Simulation summary

| crystal | space group | case | theory | result |
|---|---|---|---|---|
| Zr₂Fe | #140 | neutral native Fe interstitial, Fe-rich limit, 24-atom supercell | GGA-PBEsol | defect formation energy 0.7 eV |
| HfW₂TiO₈ | #47 | - | GGA-PBE | a 2.964 Å; b-axis length 6.776 Å; cell parameter along the c axis 6.987 Å; crystal density 8.543 g/cm³; average nearest-neighbour interatomic distance 2.014 Å; average nearest-neighbor distance around W (CN = 6) 2.026 Å |